Formula & Space group & Case & Method & Remark & Result \\
\hline
diamond cubic Si & - & interstitial Ir, charge 0, spin 1/2, about Cs symmetry, nucleus: Si with 4 Si at 2.36 to 2.37 Å, 5.95 Å from the atom with the most spin, mean of 2 alike & DD-PBE0 on HSE06 geometries & - & integrated spin magnetization in the atom's Voronoi volume 0.015 electrons \\
HfO$_2$ & Pca2$_1$ & vacant O site paired with a C atom occupying an O lattice site, charge -1, spin 1/2, on the O site with 3 Hf at a mean 2.10 Å and the O site with 4 Hf at a mean 2.18 Å, about C1 symmetry, nucleus: Hf with 6 O at 2.09 to 2.29 Å and 1 C at 2.13 Å, 6.33 Å from the atom with the most spin & HSE06 hybrid DFT & this charge is never the stable one; the electron may be partly the host's own & integrated spin magnetization in the atom's Voronoi volume 0.019 electrons; PAW-sphere s spin population of the atom 0.001 electrons; atomic p spin population ρ$_p$ (PAW sphere) 0.001 electrons; d-projected spin magnetization within the atom's PAW sphere 0.016 electrons \\
beta-SiC & - & interstitial N, 3C polytype, charge 0, spin 1/2, about C2v symmetry, nucleus: Si with 4 C at 1.85 to 1.89 Å, 4.41 Å from the atom with the most spin, mean of 4 alike & PBEsol on HSE06 geometries & - & integrated spin magnetization in the atom's Voronoi volume 0.007 electrons \\
zinc blende InP & - & vacant In site, charge 0, spin 1/2, about Cs symmetry, nucleus: In with 4 P at 2.55 to 2.56 Å, 4.33 Å from the atom with the most spin & DD-PBE0 on HSE06 geometries & a lower, rearranged state exists; the state is in doubt & integrated spin magnetization in the atom's Voronoi volume 0.017 electrons \\
β-Si3N4 & P63/m & Si on N's site next to interstitial H, charge -1, spin 1/2, on the N site with 3 Si at a mean 1.74 Å, about C1 symmetry, nucleus: Si with 4 N at 1.71 to 1.74 Å, 4.75 Å from the atom with the most spin & HSE06 hybrid DFT & this charge is never the stable one & integrated spin magnetization in the atom's Voronoi volume 0.008 electrons; PAW-sphere s spin population of the atom 0.002 electrons; atomic p spin population ρ$_p$ (PAW sphere) 0.003 electrons; d-projected spin magnetization within the atom's PAW sphere 0.001 electrons \\
bixbyite In$_2$O$_3$ & - & interstitial H paired with a Zn atom occupying an In lattice site, charge +1, spin 1/2, on the In site with 6 O at a mean 2.19 Å, about C1 symmetry, nucleus: In with 6 O at 2.13 to 2.29 Å, 4.79 Å from the atom with the most spin & PBEsol on HSE06 geometries & - & integrated spin magnetization in the atom's Voronoi volume 0.002 electrons \\
zinc blende GaAs & F-43m & interstitial H paired with a vacant Ga site, charge -1, spin 1/2, about Cs symmetry, nucleus: As with 4 Ga at 2.45 to 2.47 Å, 4.15 Å from the atom with the most spin, mean of 2 alike & HSE06 hybrid DFT & probably depends on the cell's size & integrated spin magnetization in the atom's Voronoi volume 0.022 electrons; atomic p spin population ρ$_p$ (PAW sphere) 0.013 electrons \\
α-quartz SiO$_2$ & - & Pb atom occupying a Si lattice site, charge +1, spin 1/2, about C1 symmetry, nucleus: Si with 4 O at 1.60 to 1.64 Å, 3.35 Å from the atom with the most spin & HSE06 hybrid DFT & HSE06, which gave the structure, may spread the hole too far & integrated spin magnetization in the atom's Voronoi volume -0.001 electrons; atomic p spin population ρ$_p$ (PAW sphere) -0.001 electrons \\
ZrHfO$_4$ & Pc & vacant O site paired with a C atom occupying an O lattice site, polar orthorhombic phase, Hf and Zr in alternate (001) planes, charge +1, spin 1/2, on the O site with 2 Hf and 2 Zr at a mean 2.19 Å and the O site with 2 Hf and 2 Zr at a mean 2.19 Å, about C1 symmetry, nucleus: Hf with 5 O at 2.04 to 2.20 Å and 1 C at 2.19 Å, 2.19 Å from the atom with the most spin & HSE06 hybrid DFT & this charge is never the stable one & integrated spin magnetization in the atom's Voronoi volume 0.006 electrons; PAW-sphere s spin population of the atom -0.001 electrons; d-projected spin magnetization within the atom's PAW sphere 0.004 electrons \\
C & Fd-3m & interstitial H paired with N at a substitutional site, charge +1, spin 1/2, about C3v symmetry, nucleus: C with 4 C at 1.51 to 1.55 Å, 4.3 Å from the atom with the most spin, mean of 3 alike & r²SCAN on HSE06 geometries & - & integrated spin magnetization in the atom's Voronoi volume 0.005 electrons \\
ZnGaInO$_4$ & P2/m & vacant Zn site paired with a W atom occupying an In lattice site, Ga and Zn ordered in rows, charge +2, spin 1/2, on the In site with 6 O at a mean 2.19 Å, about C1 symmetry, nucleus: W with 7 O at 1.80 to 2.38 Å, part of the defect, 4.26 Å from the atom with the most spin & PBEsol on HSE06 geometries & not fully relaxed & integrated spin magnetization in the atom's Voronoi volume 0.000 electrons \\
zinc blende SiGe & - & interstitial C, an ordered alloy, charge +1, spin 1/2, about C2v symmetry, nucleus: Ge with 1 C at 1.88 Å and 2 Si at 2.33 Å, 1.88 Å from the atom with the most spin & DD-PBE0 on HSE06 geometries & sensitive to the k-mesh & integrated spin magnetization in the atom's Voronoi volume 0.002 electrons \\
cubic Y2O3 & Ia-3 & N on O's site, charge 0, spin 1/2, about C1 symmetry, nucleus: Y with 5 O at 2.24 to 2.35 Å and 1 N at 2.32 Å, 2.32 Å from the atom with the most spin & PBEsol on HSE06 geometries & - & integrated spin magnetization in the atom's Voronoi volume -0.004 electrons \\
wurtzite AlN & P6$_3$mc & N self-interstitial paired with interstitial H, charge -1, spin 1/2, about Cs symmetry, nucleus: Al with 4 N at 1.76 to 1.92 Å, 1.76 Å from the atom with the most spin & r²SCAN on HSE06 geometries & this charge is never the stable one & integrated spin magnetization in the atom's Voronoi volume -0.001 electrons \\
Si2N2O & Cmc21 & vacancy of N next to a vacancy of Si, charge +1, spin 1, about C1 symmetry, nucleus: Si with 1 O at 1.62 Å and 3 N at 1.72 to 1.74 Å, 1.72 Å from the atom with the most spin, mean of 2 alike & DD-PBE0 on HSE06 geometries & - & integrated spin magnetization in the atom's Voronoi volume 0.006 electrons \\
HfSiO4 & I41/amd & F on O's site, charge 0, spin 1/2, about Cs symmetry, nucleus: Hf with 8 O at 2.11 to 2.26 Å, 4.82 Å from the atom with the most spin & PBEsol on HSE06 geometries & this charge is never the stable one & integrated spin magnetization in the atom's Voronoi volume 0.015 electrons \\